[HSE] near-interface arsenic vacancy in the Al2O3/Ga-terminated GaAs(001) stack, 1.7 Å below interface 1 on the GaAs side, top Al2O3/cation-terminated GaAs(001) interface (remark: one site in one model; the defect moves or rebonds away from this site; includes a wider rearrangement of the stack; this method missed its lab check): transition level above valence band of GaAs (-1/-3) = 1.05 eV
[RPBE] V_O near the orthorhombic HfO2(100)/amorphous SiO2 interface, 3.0 Å into the orthorhombic HfO2 from interface 1, total charge 0, reaction: among the atoms of the O vacancy + H2, a step that breaks Hf-H and forms Hf-H and Hf-H (remark: one path at one site in one model; the start was held apart, and is no minimum; not checked against measurements): energy of the initial state relative to the neutral site alone and H2 in the gas = -0.07 eV
[DD-PBE0] interstitial hydrogen in amorphous indium hafnium zinc oxide (In:Hf:Zn = 3:1:2), mean over sites, EF = Ec, versus ½H2 (remark: a learned potential made the glass; not checked against measurements): formation energy (charge +1) = -0.17 eV, formation energy (charge -1, counting only the hydride at -1) = 0.37 eV
[HSE06 ΔSCF on r2SCAN+rVV10 geometries] clean m-HfO2(001), N atom (bonded to N and O) of intact adsorbed N2O, coverage 0.95 × 10¹⁴ cm⁻² (remark: not checked against measurements; the surface is metastable, as it has a lower form; less sure, as electrons probably drifted into a level that the hole pulls down): core-level N 1s binding-energy shift (relative to N bonded to N and O in gaseous N2O) = -5.51 eV
[RPBE//rev-vdW-DF2] elementary step CH3CH2I* → C2H5* + I* on CO-covered Rh(111) with 9.9 preadsorbed CO per nm², in-plane cell area 1.01 nm²: reverse activation barrier from the separately adsorbed products = 0.78 eV, energy of the transition state less that on the clean surface, both relative to the gas = 1.88 eV
[r2SCAN ΔSCF on r2SCAN+rVV10 geometries] hydroxylated monoclinic ZrO2(-111) surface (4.5 bridging OH/nm²), surface Zr atom (bonded to 6 O, and to O of the adsorbate; 1.2 Å below the adsorbate-free surface's top heavy atom) beside adsorbed atomic O, coverage 0.75 × 10¹⁴ cm⁻² (remark: its lab check passed, but had no case like this; its calibration, in a metal, may not carry over; a bond of the surface opens; less sure for a transition metal in a compound): core-level Zr 3d5/2 binding energy (from the vacuum level of the adsorbate-free surface, calibrated to one measured line) = 186.61 eV
[LDA] P21/c HfO2 with C substituting on 3.12% of anion sites, charge-balanced by O vacancies at 3.12% site concentration, fully relaxed Hf32C2O60 supercell (remark: not checked against measurements): calculated band gap (counting any defect levels) = 2.39 eV
[DD-r2SCAN] CaF2 [Fm-3m], Na on Ca's site next to interstitial H, in its lowest form at each charge (remark: the supercell may bias an open shell's anisotropy; not checked against measurements): lowest principal value of the elastic dipole (positive if it expands the crystal) (charge +1, Fermi level at the valence band top) = -2.1 eV, middle principal value of the elastic dipole (positive if it expands the crystal) (charge +1, Fermi level at the valence band top) = 4.4 eV, highest principal value of the elastic dipole (positive if it expands the crystal) (charge +1, Fermi level at the valence band top) = 8.3 eV
[ωB97M-V//ωB97X-D3(BJ)] IrHF5 + BH3 → IrH2F4 + BH2F (gas-phase ligand exchange) (remark: not checked against measurements; a species has a lower, rearranged form; strong spin-orbit coupling is left out): reaction enthalpy at 298 K = -307.6 kJ/mol, Gibbs energy of reaction at 100 °C and 1 bar = -314.1 kJ/mol, Gibbs energy of reaction at 200 °C and 1 bar = -316.0 kJ/mol, Gibbs energy of reaction at 300 °C and 1 bar = -318.0 kJ/mol, Gibbs energy of reaction at 400 °C and 1 bar = -319.9 kJ/mol
[r2SCAN+rVV10] amorphous Si3N4 with 4.3 NH2 and 4.3 NH per nm², reaction NH2* + H2O2 → OOH* + NH3 (surface group's replacement), 1.16 nm² cell (remark: not checked against measurements; one patch of a glass that a learned potential made): adsorption energy before reaction (negative if bound) = -1.07 eV, reaction energy (from the separated reactants to the separated products, at the best site found) = -0.77 eV
[RPBE ΔSCF on r2SCAN+rVV10 geometries] bare cubic TaN(100), distorted, surface Ta atom (bonded to 5 N, and to F of the adsorbate; 0.5 Å below the adsorbate-free surface's top heavy atom) beside adsorbed atomic F, coverage 0.65 per nm² (remark: its lab check passed, but had no case like this; the thin slab distorts; the surface is metastable, as it has a lower form; the slab is probably too thin, so it may be 0.4 eV off; its calibration, in a metal, may not carry over): core-level Ta 4f7/2 binding energy (from the Fermi level, calibrated to one measured line) = 24.15 eV
[HSE06//r2SCAN+rVV10] Ge(111), with one Cl on each top Ge atom, after adsorbing 1.6 Cl per nm², reaction Cl(g) → Cl(surface), 1.25 nm² cell (remark: r2SCAN+rVV10 missed its lab check on metals; a rebuilt layer, which a real surface needn't reach): mean reaction energy (from zero up to this coverage) = -1.60 eV
[r²SCAN] amorphous gallium zinc oxide with an atomic Ga:Zn ratio of 2:1, Zn atom (bonded to 4 O; 3.89 Å from the defect) at an O vacancy (charge 0; the missing O was bonded to 2 Ga and 1 Zn; nearest metals Ga at 1.5 Å, Ga at 1.6 Å, Zn at 1.6 Å, Zn at 3.7 Å and Ga at 3.8 Å) (remark: such values missed their lab check; a learned potential made the glass): quadrupole coupling C_Q of ⁶⁷Zn = 36.5 MHz, field-gradient asymmetry η = 0.36
[HSE] zinc-blende GaP [F-43m], Rh on Ga's site, in its lowest form at each charge (remark: not checked against measurements): change in formation energy at a hydrostatic volume change of -1.5% (charge +1, Fermi level at the valence band top) = -31 meV, change in formation energy at a hydrostatic volume change of +1.5% (charge +1, Fermi level at the valence band top) = 30 meV, change in formation energy at -2% biaxial strain in the (001) plane in the most favourable orientation (charge +1, Fermi level at the valence band top) = -89 meV, change in formation energy at +2% biaxial strain in the (001) plane in the most favourable orientation (charge +1, Fermi level at the valence band top) = 105 meV, change in formation energy at -1% strain under uniaxial stress along [110] in the most favourable orientation (charge +1, Fermi level at the valence band top) = 29 meV, change in formation energy at +1% strain under uniaxial stress along [110] in the most favourable orientation (charge +1, Fermi level at the valence band top) = -9 meV
[ωB97M-V/SMD//B3LYP-D4] initial TS of In–As bond oxidation in In(OH)2(H2O)–AsH2 (InAs cluster model) by H2O2 in aqueous solution, 2 further explicit waters, etchant at 1 mol/L, multistep oxidation; at this point: In-O forms and H transfer: In-As Wiberg bond order (bond to the leaving group) = 1, intrinsic atomic orbital charge on the central In = 1.29 e, intrinsic atomic orbital charge on the leaving As = -0.10 e, In-O Wiberg bond order (forming bond) = 0.17
[r2SCAN on HSE06 geometries] InGaZnO4 [P2/m, No. 10], complex of a Zn monovacancy and a W-for-In substitution (V_Zn–W_In), Ga and Zn ordered in rows, charge 0, spin 1/2, on the In site with 6 O at a mean 2.19 Å, about C1 symmetry, nucleus: Zn with 5 O at 1.96 to 2.18 Å, 3.19 Å from the atom with the most spin (remark: sensitive to the k-mesh; rough, as it's sensitive to the k-mesh; the isotropic part lacks core polarization): isotropic ⁶⁷Zn hyperfine coupling a = 29.3 MHz, axial ⁶⁷Zn hyperfine coupling b (A∥ = a + 2b) = 0.24 MHz
[transition-state theory on r2SCAN+rVV10] amorphous phase of SrTiO3, reaction Ti-O + NH3 → Ti-NH2 + H-O of one molecule with one Ti-O bond, attack on Ti in one TiO4 unit, breaking a representative 1.78 Å bond to O with 1 Ti and 3 Sr neighbors at 99°, 108° and 133° to that bond (remark: not checked against measurements; a learned potential made the glass; other bonds change too; may be several orders of magnitude too high; the search is unsure in glasses with a metal; the attacked bond doesn't fully break; no tunnelling or back reaction): log10 of the rate per bond in s⁻¹ (in equilibrium with the gas at 1 bar, 25 °C) = -25.7
[r2SCAN+rVV10 on rescaled r2SCAN geometries] WN [Pm-3m], O trapped at a vacancy of W, O next to 3 W, host N displaced off the lattice sites, including the vacancy's formation, O taken from H2O with release of H2, removed W referred to the pure element (remark: not checked against measurements): solution energy (without zero-point energy) = 2.12 eV, solution energy (with zero-point energy from r2SCAN) = 1.90 eV
[HSE] wurtzite AlN [P63mc], O on N's site next to Zr on Al's site, charge -1, spin 1/2, about Cs symmetry, nucleus: N with 4 Al at 1.89 to 1.92 Å, 3.51 Å from the atom with the most spin, mean of 2 alike: isotropic ¹⁴N hyperfine coupling a = 8.88 MHz, axial ¹⁴N hyperfine coupling b (A∥ = a + 2b) = 0.70 MHz, quadrupole coupling eQVzz/h of ¹⁴N = 0.23 MHz, field-gradient asymmetry η = 0.68, net spin on the atom (in its Voronoi cell) = 0.026 electrons, net s spin on the atom (in its PAW sphere) = 0.003 electrons
[LC-ωPBE-D3(BJ)/SMD//B3LYP-D4] reaction of the OH⁻ anion with ZrF3–OZr(OH)3 (model compound for ZrO2) that cleaves the Zr–O linkage in water, 3 more waters included explicitly, 1 mol dm⁻³ etchant, proceeds by hydrolysis (remark: this method missed its lab check; includes the metal's uptake of water; the metal may hold too few waters; forms with a further bridge, which can be much lower, were left out): Gibbs energy of the reactant complex relative to the separated reactants (25 °C) = -155.5 kJ/mol, Gibbs energy of the transition state relative to the separated reactants (Zr-O breaks, 25 °C) = -91.0 kJ/mol
[LAK on r2SCAN geometries] amorphous indium zinc oxide with an atomic In:Zn ratio of 1:3, Zn atom (bonded to 4 O; 2.53 Å from the defect) at an O vacancy with one H 3.4 Å away (charge -1; as H on metal; the missing O was bonded to 4 Zn; the metals nearest to the vacant site are In at 1.8 Å, Zn at 1.9 Å, Zn at 1.9 Å, Zn at 2.7 Å and Zn at 3.1 Å) (remark: such values missed their lab check; a learned potential made the glass; it may ionize in a larger cell; metals trap two of the electrons, and in HSE06 such forms are almost never as stable as charge +1): quadrupole coupling C_Q of ⁶⁷Zn = 33.7 MHz
[RPBE//r2SCAN+rVV10] C54-TiSi2(001), restructured from the clean surface, after adsorbing 5.1 S per nm², surface area of 1.57 nm² per cell (remark: a rebuilt layer, which a real surface needn't reach): work function = 4.42 eV, change in work function from the unmodified surface = 0.12 eV
[r²SCAN] quartz (SiO2) [P3221, No. 154], complex of a Cu interstitial and a Ga-for-Si substitution (Cu_i–Ga_Si), charge 0, atom: Cu with 4 O at 1.98 to 2.41 Å, part of the defect: Bader charge of Cu (ground state) = 0.70 e
[r2SCAN ΔSCF on HSE06 geometries] Si2N2O/Si(001), N atom (bonded to 1 H at 1.02 Å and 2 Si at 1.75 Å; 4.6 Å from the defect's centre; 4.6 Å into the amorphous Si2N2O from the other interface) at an O vacancy (charge 0; 2.8 Å into the amorphous Si2N2O from the interface) in a stack (remark: atoms' shifts narrowly missed their lab check; one small model of the interface): core-level N 1s binding-energy shift (relative to the same atom without the defect) = -0.01 eV
[RPBE] H diffusion along the coincident-site Cu(111)/SiO2(0001) heterointerface (O-terminated α-quartz SiO2), commensurate 4:1 interface supercell, rotated 0°, SiO2 strained 2.8%/2.8% (remark: the same calculation in r2SCAN missed its lab check; an idealized interface): segregation energy from its most stable site in bulk Cu (negative if bound) = -1.05 eV
[PW6B95-D3(BJ)//ωB97X-D3(BJ)] the product complex of the gas-phase protolysis Pt(CH2CHCH2)2 + HI → Pt(CH2CHCH2)I + CH3CHCH2, singlet (remark: not checked against measurements): enthalpy at 298 K relative to the separated reactants = -149.0 kJ/mol
[r²SCAN] sphalerite-type CdTe, Sb-for-Cd substitution (Sb_Cd), total magnetic moment 1 μB for q = +2 and 0 μB for q = +1 (remark: one charge would lose its carrier to a band; such barriers missed their lab check, and real ones can be far lower): Marcus capture barrier (electron capture at charge +2) = 1.83 eV, classical capture barrier from the configuration-coordinate curves (hole capture at charge +1) = 0.16 eV, Marcus capture barrier (hole capture at charge +1) = 0.15 eV
[r²SCAN] CoSn [P6/mmm, No. 191], CoSn structure, sheared on the (0001) plane in the [-12-10] direction, all other stresses zero: shear modulus (at small strain) = 80 GPa
[RPBE at r2SCAN's lattice] 4H-SiC [P63mc, No. 186], complex of a N interstitial and an As-for-Si substitution (N_i–As_Si), 4H polytype, charge +1, C1 symmetry, local vibrational mode: the 3rd highest of 4 (remark: may lie within the host's longitudinal optical band): harmonic wavenumber = 992 cm-1
[r2SCAN with HSE06 band edges] Al7BN8 [Cm], interstitial Pd, an ordered alloy (remark: a lower state may be missing; a further charge may be stable): lowest stable charge = 0.00 e
[r2SCAN+rVV10] uncharged 180-degree domain wall in monolayer SnGeSe2 with the SnS structure (Sn and Se below, Ge and Se above), started on a row with a lower metal, two walls per 10 cells (remark: not checked against measurements; the wall may be at a saddle, and functionals differ widely): wall energy (negative if stripes are preferred) = 106.54 meV/Å, wall width (from the steepest gradient between rows) = 4.3 Å, peak polar displacement between the walls as a share of the uniform layer's = 0.99
[r2SCAN-D4/SMD//B3LYP-D4] conversion of H2O and GeF2(OH)(SiH3) to GeF2(OH)2 and SiH4 in an aqueous medium, solutes in molecular (undissociated) form, 1 M in pure water, implicit solvation only (remark: checked against only a few measurements): Gibbs energy of reaction at 25 °C = -9.9 kJ/mol